Within r2SCAN+rVV10 shifted to the HSE06 gap, Bi2Te2S (space group R3m) is found to have a zero-frequency electronic refractive index of 4.51, an optical dielectric constant of 20.3, a n at 589 nm of 6.46, an optical birefringence (λ → ∞) of 0.256, an optical birefringence at 589 nm of 0.625 and a direct-transition absorption onset at α = 1 × 10⁴ cm⁻¹ of 1.35 eV. Within r2SCAN+U shifted to the HSE06 gap, IrFeTlO6 (space group P312, trigonal) is found to have a zero-frequency electronic refractive index of 3.34, an optical dielectric constant of 11.1, a n at 589 nm of 2.66, an optical birefringence (λ → ∞) of 0.191, an optical birefringence at 589 nm of 0.185 and a direct-transition absorption onset at α = 1 × 10⁴ cm⁻¹ of 1.10 eV. Within r2SCAN+rVV10 shifted to the HSE06 gap, ordered Cs1.5K0.5CuAs (space group Pm, monoclinic) is found to have a zero-frequency electronic refractive index of 2.54, an optical dielectric constant of 6.45, a n at 589 nm of 3.05, an optical birefringence (λ → ∞) of 0.269, an optical birefringence at 589 nm of 0.768 and a direct-transition absorption onset at α = 1 × 10⁴ cm⁻¹ of 1.69 eV. Within r2SCAN shifted to the HSE06 gap, Sr3MgPdO6 (space group R-3c) is found to have a zero-frequency electronic refractive index of 2.07, an optical dielectric constant of 4.28, a n at 589 nm of 2.14, an optical birefringence (λ → ∞) of 0.083, an optical birefringence at 589 nm of 0.099 and a constringence of 20. Within r2SCAN+rVV10 shifted to the HSE06 gap, TcRbHCl6 (space group P1, triclinic) is found to have a zero-frequency electronic refractive index of 1.95, an optical dielectric constant of 3.81, a n at 589 nm of 2.04, an optical birefringence (λ → ∞) of 0.187, an optical birefringence at 589 nm of 0.223 and a constringence of 13. ZrNd2Se5 (space group Pnma, orthorhombic) was studied in r2SCAN shifted to the HSE06 gap, where its zero-frequency electronic refractive index equals 3.03, its optical dielectric constant equals 9.19, its n at 589 nm equals 3.53, its optical birefringence (λ → ∞) equals 0.098, its optical birefringence at 589 nm equals 0.219 and its direct-transition absorption onset at α = 1 × 10⁴ cm⁻¹ equals 1.92 eV. Ta3LaBa3O12 (space group R3m, rhombohedral) was studied in r2SCAN shifted to the HSE06 gap, where its zero-frequency electronic refractive index equals 2.11, its optical dielectric constant equals 4.46, its n at 589 nm equals 2.16, its optical birefringence (λ → ∞) equals 0.055, its optical birefringence at 589 nm equals 0.058 and its constringence equals 32. In experiments on Ta3LaBa3O12 (phase not stated), the refractive index is 2.161 (at 589 nm, middle principal value). Within r2SCAN+U shifted to the HSE06 gap, perovskite terbium chromite is found to have a zero-frequency electronic refractive index of 2.10, an optical dielectric constant of 4.43, a n at 589 nm of 2.15, an optical birefringence (λ → ∞) of 0.033, an optical birefringence at 589 nm of 0.037 and a constringence of 37. FeAu2CrS4 (space group P-3m1) was studied in r2SCAN shifted to the HSE06 gap, where its zero-frequency electronic refractive index equals 3.19, its optical dielectric constant equals 10.2, its n at 589 nm equals 3.75, its optical birefringence (λ → ∞) equals 0.102, its optical birefringence at 589 nm equals 0.438 and its direct-transition absorption onset at α = 1 × 10⁴ cm⁻¹ equals 1.54 eV. Within r2SCAN shifted to the HSE06 gap, Bi4O5Br2 (space group P21) is found to have a zero-frequency electronic refractive index of 2.27, an optical dielectric constant of 5.15, a n at 589 nm of 2.36, an optical birefringence (λ → ∞) of 0.064, an optical birefringence at 589 nm of 0.074 and a constringence of 19. Within r2SCAN shifted to the HSE06 gap, ZnSnP2O7 (space group P-1) is found to have a zero-frequency electronic refractive index of 1.84, an optical dielectric constant of 3.39, a n at 589 nm of 1.88, an optical birefringence (λ → ∞) of 0.079, an optical birefringence at 589 nm of 0.109 and a constringence of 28. Within r2SCAN shifted to the HSE06 gap, Ca2GaF7 (space group Pnma) is found to have a zero-frequency electronic refractive index of 1.44, an optical dielectric constant of 2.07, a n at 589 nm of 1.45, an optical birefringence (λ → ∞) of 0.015, an optical birefringence at 589 nm of 0.016 and a constringence of 100. Within r2SCAN+rVV10 shifted to the HSE06 gap, HfInAgTe3 (space group P21/m, monoclinic) is found to have a zero-frequency electronic refractive index of 3.84, an optical dielectric constant of 14.8, a n at 589 nm of 4.78, an optical birefringence (λ → ∞) of 0.505, an optical birefringence at 589 nm of 1.240 and a direct-transition absorption onset at α = 1 × 10⁴ cm⁻¹ of 0.65 eV. Within r2SCAN+rVV10 shifted to the HSE06 gap, UFr2Se3 (space group Cmcm, orthorhombic) is found to have a zero-frequency electronic refractive index of 2.01, an optical dielectric constant of 4.05, a n at 589 nm of 2.09, an optical birefringence (λ → ∞) of 0.092, an optical birefringence at 589 nm of 0.123 and a direct-transition absorption onset at α = 1 × 10⁴ cm⁻¹ of 2.83 eV. InAg2LiCl6 (space group R3, rhombohedral) was studied in r2SCAN shifted to the HSE06 gap, where its zero-frequency electronic refractive index equals 1.87, its optical dielectric constant equals 3.51, its n at 589 nm equals 1.91, its optical birefringence (λ → ∞) equals 0.035, its optical birefringence at 589 nm equals 0.039 and its constringence equals 31. AcTlF4 (space group I41/amd, tetragonal) was studied in r2SCAN shifted to the HSE06 gap, where its zero-frequency electronic refractive index equals 1.67, its optical dielectric constant equals 2.79, its n at 589 nm equals 1.69, its optical birefringence (λ → ∞) equals 0.001, its optical birefringence at 589 nm equals 0.003 and its constringence equals 43. Within r2SCAN+rVV10 shifted to the HSE06 gap, Rb2NaAgBr4 (space group Imma) is found to have a zero-frequency electronic refractive index of 1.75, an optical dielectric constant of 3.06, a n at 589 nm of 1.78, an optical birefringence (λ → ∞) of 0.016, an optical birefringence at 589 nm of 0.019 and a constringence of 32. TiPuRbCl6 (space group C2/c, monoclinic) was studied in r2SCAN+U+rVV10 shifted to the HSE06 gap, where its zero-frequency electronic refractive index equals 1.80, its optical dielectric constant equals 3.22, its n at 589 nm equals 1.44, its optical birefringence (λ → ∞) equals 0.250, its optical birefringence at 589 nm equals 0.726 and its direct-transition absorption onset at α = 1 × 10⁴ cm⁻¹ equals 1.66 eV. Within r2SCAN+U shifted to the HSE06 gap, Ti4Cr2Ba2O13 (space group C2/m, monoclinic) is found to have a zero-frequency electronic refractive index of 2.12, an optical dielectric constant of 4.50, a n at 589 nm of 2.18, an optical birefringence (λ → ∞) of 0.119, an optical birefringence at 589 nm of 0.132 and a constringence of 25. zinc nitride fluoride (space group Pna21, orthorhombic) was studied in r2SCAN shifted to the HSE06 gap, where its zero-frequency electronic refractive index equals 1.80, its optical dielectric constant equals 3.24, its n at 589 nm equals 1.85, its optical birefringence (λ → ∞) equals 0.033, its optical birefringence at 589 nm equals 0.030 and its constringence equals 21. Within r2SCAN+rVV10 shifted to the HSE06 gap, ordered W0.5Mo0.5Se0.5S1.5 (space group P3m1, trigonal) is found to have a zero-frequency electronic refractive index of 3.45, an optical dielectric constant of 11.9, a n at 589 nm of 4.40, an optical birefringence (λ → ∞) of 0.754, an optical birefringence at 589 nm of 1.717 and a direct-transition absorption onset at α = 1 × 10⁴ cm⁻¹ of 1.99 eV. Within r2SCAN shifted to the HSE06 gap, CrMo2Si6 (space group C222, orthorhombic) is found to have a zero-frequency electronic refractive index of 4.86, an optical dielectric constant of 23.7, a n at 589 nm of 6.27, an optical birefringence (λ → ∞) of 0.259, an optical birefringence at 589 nm of 0.990 and a direct-transition absorption onset at α = 1 × 10⁴ cm⁻¹ of 1.22 eV. Within r2SCAN shifted to the HSE06 gap, TlCsO2 (space group R-3m, rhombohedral) is found to have a zero-frequency electronic refractive index of 2.21, an optical dielectric constant of 4.90, a n at 589 nm of 2.37, an optical birefringence (λ → ∞) of 0.130, an optical birefringence at 589 nm of 0.109 and a direct-transition absorption onset at α = 1 × 10⁴ cm⁻¹ of 2.40 eV. Within r2SCAN+U+rVV10 shifted to the HSE06 gap, RbNa2MnCl6 (space group P1) is found to have a zero-frequency electronic refractive index of 1.75, an optical dielectric constant of 3.07, a n at 589 nm of 1.81, an optical birefringence (λ → ∞) of 0.154, an optical birefringence at 589 nm of 0.288 and a direct-transition absorption onset at α = 1 × 10⁴ cm⁻¹ of 1.79 eV.